1. amorphous HfO2 with 6.7 F per nm², reaction [C2H6N]* + MoO2Cl2 → Cl* + [C2H6N]MoO2Cl at a full inhibitor layer of (dimethylamino)trimethylsilane (bound by SiMe3(NMe2) + F* → C2H6N* + SiC3H9F; 2.5 per nm²), less one molecule per cell,, 1.19 nm² cell, gas at 10 Pa: transition-state theory on optB88-vdW//r2SCAN+rVV10 (remark: not checked against measurements; one patch of a glass that a learned potential made; other bonds change too; the slab has a lower form; with estimated vibrations) log10 of the net rate per site in s⁻¹, ignoring competing reactions (250 °C) -10.7, log10 of the net rate per site in s⁻¹, ignoring competing reactions (400 °C) -8.5, log10 of the net rate per site in s⁻¹, ignoring competing reactions (550 °C) -7.1
2. bare ruthenium(0001), reaction [C4H9Si]H* + Hf(NMe2)4 → [C4H9Si]Hf(NMe2)3* + HNMe2 (Hf(NMe2)4 = tetrakis(dimethylamido)hafnium) at a full inhibitor layer of butylsilane (bound by SiH3(nBu) → SiC4H10* + H2; 6.3 per nm²), in-plane cell area 1.57 nm², pressure of the gas 10 Pa: transition-state theory on r2SCAN+rVV10 (remark: not checked against measurements; from a constrained structure, not a true saddle; the final products' energy is unknown; the reference layer relaxed to a lower form; with estimated vibrations) log10 of the net rate per site in s⁻¹, ignoring competing reactions (150 °C) -133.2, log10 of the net rate per site in s⁻¹, ignoring competing reactions (250 °C) -109.0, log10 of the net rate per site in s⁻¹, ignoring competing reactions (350 °C) -92.6
3. bare TiN(100) surface, reaction [CH3O]* + Mo(CO)6 → [CH3O]Mo(CO)5* + CO at a full inhibitor layer of trimethoxy(phenyl)silane (bound by SiPh(OMe)3 → SiC8H11O2* + CH3O*; 1.1 per nm²), in-plane cell area 1.78 nm², pressure of the gas 10 Pa: transition-state theory on rev-vdW-DF2//r2SCAN+rVV10 (remark: not checked against measurements; an unconfirmed saddle; the separated products may be too high; with estimated vibrations) log10 of the net rate per site in s⁻¹, ignoring competing reactions (150 °C) -12.1, log10 of the net rate per site in s⁻¹, ignoring competing reactions (250 °C) -10.2, log10 of the net rate per site in s⁻¹, ignoring competing reactions (350 °C) -8.8
4. dried amorphous SiO₂ surface exposing strained Si sites (free OH density 1.4 nm⁻²), reaction Ru(tmm)(CO)3 → Ru(tmm)(CO)2* + CO (Ru(tmm)(CO)3 = tricarbonyl(trimethylenemethane)ruthenium) at a full inhibitor layer of (dimethylamino)trimethylsilane (bound by SiMe3(NMe2) → SiC3H9* + C2H6N*; 0.7 per nm²), in-plane cell area 1.45 nm², pressure of the gas 10 Pa: transition-state theory on r2SCAN+rVV10 (remark: not checked against measurements; one patch of a glass that a learned potential made; the slab has a lower form; with estimated vibrations) log10 of the net rate per site in s⁻¹, ignoring competing reactions (150 °C) -12.0, log10 of the net rate per site in s⁻¹, ignoring competing reactions (250 °C) -9.9, log10 of the net rate per site in s⁻¹, ignoring competing reactions (350 °C) -8.5
5. bare tungsten(110), reaction Mo(cht)(CO)3 → Mo(cht)(CO)2* + CO* (Mo(cht)(CO)3 = tricarbonyl(cycloheptatriene)molybdenum) at a full inhibitor layer of butylphosphonic acid (bound by BuPO3H2 → PC4H10O3* + ½ H2; 5.4 per nm²), in-plane cell area 1.48 nm², pressure of the gas 10 Pa: transition-state theory on rev-vdW-DF2//r2SCAN+rVV10 (remark: not checked against measurements; a structure isn't fully relaxed; from a constrained structure, not a true saddle; the final products' energy is unknown; with estimated vibrations) log10 of the net rate per site in s⁻¹, ignoring competing reactions (150 °C) -102.8, log10 of the net rate per site in s⁻¹, ignoring competing reactions (250 °C) -84.0, log10 of the net rate per site in s⁻¹, ignoring competing reactions (350 °C) -71.2
6. bare Cu(111), reaction [C4H9O3P]H* + HfI4 → [C4H9O3P]HfI3* + HI at a full inhibitor layer of butylphosphonic acid (bound by BuPO3H2 → PC4H10O3* + ½ H2; 5.4 per nm²), 1.48 nm² cell, gas at 10 Pa: transition-state theory on r2SCAN+rVV10 (remark: not checked against measurements; from a constrained structure, not a true saddle; the final products' energy is unknown; with estimated vibrations) log10 of the net rate per site in s⁻¹, ignoring competing reactions (150 °C) -42.6, log10 of the net rate per site in s⁻¹, ignoring competing reactions (250 °C) -34.7, log10 of the net rate per site in s⁻¹, ignoring competing reactions (350 °C) -29.4